monoclinic Ga₄Pd₂Sr₃ (C2/m)
functional: DFT-r2SCAN
electrons per atom (filled shells, Pd 4d): 9.5
band centre from the Fermi level (filled shells, Pd 4d): -2.98 eV
electrons per atom (filled shells, Ga 4s): 1.3
band centre from the Fermi level (filled shells, Ga 4s): -6.22 eV
electrons per atom (filled shells, Ga 4p): 2.5
band centre from the Fermi level (filled shells, Ga 4p): -1.98 eV

monoclinic Cl₆CsNaOs (C2)
functional: r2SCAN+rVV10
sizes of spin moments (with spin-orbit coupling, Os): 1.11 μB

Ca2Mg3Pd (R-3m)
functional: DFT-r2SCAN
field gradient Vzz (Mg): -0.56 ×10²¹ V/m²
field gradient's asymmetry (Mg): 0.10
quadrupole coupling size (Mg): 2.68 MHz
highest NQR line (Mg): 0.802 MHz

triclinic C₁₃H₂₀N₂O (prilocaine) (P1̄)
functional: DFT-HSE06
calculated band gap: 5.29 eV

hexagonal B₆HfTa₂ (P6/mmm)
functional: DFT-r2SCAN
colour CIELAB (L*): 83
colour CIELAB (a*): 0.00
colour CIELAB (b*): 14
colour CIELAB (C*): 14

tetragonal F₆GaLiZn (P4₂nm)
functional: r2SCAN + SOC
valence spin splitting: 0.00 meV
conduction spin splitting: 0.00 meV

tetragonal CuNbPt₆ (P4/mmm)
functional: DFT-r2SCAN
states at Fermi level with spin-orbit coupling: 0.81 per eV per atom
cohesive energy with spin-orbit coupling: 5.60 eV/atom

Ca2SnVO6 (P21/c)
functional: r2SCAN+U
mean Bader basin volume (Ca): 11.3 Å³
mean Bader basin volume (Sn): 9.6 Å³
mean Bader basin volume (V): 6.8 Å³
mean Bader basin volume (O): 12.8 Å³

triclinic C₁₈H₂₀Ag₂N₄O₆S₂ (P1̄)
functional: r2SCAN+rVV10
electron density of states mass: 13 m_e
effective density of conduction states at 300 K: 1.1e+21 per cm³
distance to the next conduction band: 0.01 eV
hole density of states mass: 21 m_e
effective density of valence states at 300 K: 2.5e+21 per cm³
distance to the next valence band: 0.29 eV

rhombohedral In₂NiO₆Pb (R3)
functional: r2SCAN+U shifted to the HSE06 gap
refractive index at long wavelengths: 2.20
electronic permittivity: 4.86
refractive index at 589 nm: 2.36
birefringence at long wavelengths: 0.040
birefringence at 589 nm: 0.029
onset of direct absorption at 1 per μm: 2.41 eV

CaVF5 (C2/c)
functional: r2SCAN+U
volume: 14.5 Å³ per atom

orthorhombic PtSn₂ (Pnnm)
functional: DFT-r2SCAN
mean Bader charge (Pt): -1.19 e
mean Bader charge (Sn): 0.60 e

orthorhombic CuO₇RaTe₂ (Ama2)
functional: r2SCAN+U
energy above hull: 0.0 meV/atom
density: 6.82 g/cm³
formation energy with spin-orbit coupling: -1.592 eV/atom

tetragonal Pt₄TaZn₃ (P4/mmm)
functional: DFT-r2SCAN
states at the Fermi level per eV per atom of its element (Ta 5d): 0.77
states at the Fermi level per eV per atom of its element (Pt 5d): 0.18
states at the Fermi level per eV per atom of its element (Zn 3d): 0.008

tetragonal BaBi₄SrZn₂ (I4mm)
functional: r2SCAN+rVV10
mean Bader basin volume (Ba): 28.6 Å³
mean Bader basin volume (Sr): 20.7 Å³
mean Bader basin volume (Zn): 18.5 Å³
mean Bader basin volume (Bi): 39.3 Å³

orthorhombic Zr₂O₃ (zirconium sesquioxide) (Pnma)
functional: DFT-r2SCAN
mean electron mass: 0.50 electron masses

LiAlP2Se6 (C2)
functional: r2SCAN+rVV10 shifted to the HSE06 gap
refractive index at 589 nm (perpendicular to the ab plane): 2.43
refractive index at 589 nm (along a): 3.02
refractive index at 589 nm (along b): 3.02

Ba2PdPt3Ga4 (P-4m2)
functional: DFT-r2SCAN
absorption of a small sphere in water (400 to 700 nm): 26 μm²/μm³
absorption of a small sphere in water (700 to 1350 nm): 5.4 μm²/μm³

GeSe (Pmmn)
functional: DFT-r2SCAN
mean electron mass: 0.19 electron masses

orthorhombic CsF₅MnRb (Pmmm)
functional: r2SCAN+U
electron density of states mass: 19 m_e
effective density of conduction states at 300 K: 2.1e+21 per cm³
distance to the next conduction band of its spin: 1.91 eV
hole mass: 3.0 m_e
hole density of states mass: 12 m_e
effective density of valence states at 300 K: 1.1e+21 per cm³

Ag4SiTe5 (I4)
functional: r2SCAN+rVV10
shear modulus: 21.6 GPa
Young's modulus: 57.2 GPa
Poisson ratio: 0.33
density: 7.44 g/cm³
hydrostatic bulk modulus: 54.8 GPa
universal anisotropy index: 0.88

triclinic Nb₃NiO₂₄P₆ (P1)
functional: r2SCAN+U
elastic constant (C44): 41.8 GPa
elastic constant (C55): 24.6 GPa
elastic constant (C66): 41.3 GPa
elastic constant (C14): 4.4 GPa
elastic constant (C15): 5.2 GPa
elastic constant (C16): 2.3 GPa

orthorhombic CoRuY (Imma)
functional: DFT-r2SCAN
interband ε2 (0.5 eV): 56
interband ε2 (0.75 eV): 56
interband ε2 (1 eV): 47
interband ε2 (1.25 eV): 43
interband ε2 (1.5 eV): 37
interband ε2 (2 eV): 28

trigonal Br₆MgRbRu (P312)
functional: r2SCAN+rVV10
magnetisation: 0.040 T

tetragonal Ba₂Cu₃LaO₆ (P4/mmm)
functional: DFT-HSE06
calculated band gap: 2.16 eV

orthorhombic InMgSr (Pnma)
functional: DFT-r2SCAN
mean Bader basin volume (Sr): 22.7 Å³
mean Bader basin volume (Mg): 12.6 Å³
mean Bader basin volume (In): 56.3 Å³

tetragonal Ba₂BiNPt (P4/mmm)
functional: r2SCAN+rVV10
energy of formation: -0.88 eV per atom

tetragonal Ge₄Pd₃SnSr₂ (P4̄m2)
functional: DFT-r2SCAN
electrons per atom (filled shells, Ge 4s): 1.5
band centre from the Fermi level (filled shells, Ge 4s): -8.53 eV
electrons per atom (filled shells, Ge 4p): 3.0
band centre from the Fermi level (filled shells, Ge 4p): -3.01 eV

YAgSnSe3 (Cmcm)
functional: DFT-r2SCAN
electrons per atom (filled shells, Se 4p): 4.7
band centre from the valence band top (filled shells, Se 4p): -2.45 eV

rhombohedral AlB₂O₆Tl (R3̄)
functional: DFT-r2SCAN
electrons per atom (filled shells, B 2p): 1.0
band centre from the valence band top (filled shells, B 2p): -4.50 eV
electrons per atom (filled shells, O 2p): 5.0
band centre from the valence band top (filled shells, O 2p): -2.84 eV

tetragonal LiPo₂RbZn (I4̄m2)
functional: DFT-HSE06
calculated least direct gap: 1.44 eV
calculated band gap with spin-orbit coupling: 0.66 eV
calculated least direct gap with spin-orbit coupling: 0.66 eV

tetragonal BaGaInMg₂ (I4mm)
functional: DFT-r2SCAN
volume: 27.8 Å³ per atom